compound, symmetry, method, Debye temperature (elastic) [K]
LaTaO4, C2/c, PBE, 356.0